Simulation summary

r²SCAN run on F-43m AlP host with beryllium incorporated at 1.56% of the aluminum lattice positions (3.8×10²⁰ cm⁻³), periodic charge-neutral doping, pristine r2SCAN lattice constants, SOC not included (remark: not checked against measurements) finished: shift of the valence band edge on doping (aligned at the host's cores) = 0.061 eV, spectral weight kept by the valence band edge = 95 %, share of the valence band edge on Be = 0.8 %, shift of the conduction band edge on doping (aligned at the host's cores) = 0.039 eV, spectral weight kept by the conduction band edge = 100 %, share of the conduction band edge on Be = 0.3 %
r²SCAN run on heavily beryllium-doped AlSb (F-43m, 1.1×10²¹ dopant atoms/cm³ on 6.25% of the aluminum sites), regular array of uncharged dopant atoms, r2SCAN+rVV10-optimized cell of the undoped host, spin-orbit effects omitted (remark: not checked against measurements) finished: shift of the valence band edge on doping (aligned at the host's cores) = 0.126 eV, spectral weight kept by the valence band edge = 99 %, share of the valence band edge on Be = 1.2 %, shift of the conduction band edge on doping (aligned at the host's cores) = 0.099 eV, spectral weight kept by the conduction band edge = 99 %, share of the conduction band edge on Be = 1.3 %